DFT results

DFT (HSE06) run on NaCuMnGeO₄ [Pc] finished: bandgap of the HSE06 calculation used as input to G0W0 = 1.48 eV
DFT (HSE06) run on V3MoO6 [R3] finished: bandgap of the HSE06 calculation used as input to G0W0 = 1.95 eV
DFT (HSE06) run on Cu₂NiSiO₆ [R3], start: HSE06 finished: bandgap of the HSE06 calculation used as input to G0W0 = 1.07 eV
DFT (HSE06) run on Ag₂RuCO₂F₆ [P1̄], start: HSE06 finished: bandgap of the HSE06 calculation used as input to G0W0 = 2.48 eV
DFT (HSE06) run on Fe₃Ta₂Mo₂O₁₂ [P1], start: HSE06 finished: bandgap of the HSE06 calculation used as input to G0W0 = 1.63 eV
DFT (HSE06) run on Zn₂GaMoO₅ [P3m1] finished: bandgap of the HSE06 calculation used as input to G0W0 = 1.29 eV
DFT (HSE06) run on NiGeO₃ [R3̄] finished: bandgap of the HSE06 calculation used as input to G0W0 = 4.75 eV
DFT (HSE06) run on HgNi₃O₄ [P3̄m1], start: HSE06 finished: bandgap of the HSE06 calculation used as input to G0W0 = 1.60 eV
DFT (HSE06) run on trirutile Ta₂VO₆, start: HSE06 finished: bandgap of the HSE06 calculation used as input to G0W0 = 1.55 eV
DFT (HSE06) run on FeF₃ [Cmcm], start: HSE06 finished: bandgap of the HSE06 calculation used as input to G0W0 = 1.99 eV
DFT (HSE06) run on LiFeCr₄S₈ [P1̄], start: HSE06 finished: bandgap of the HSE06 calculation used as input to G0W0 = 0.73 eV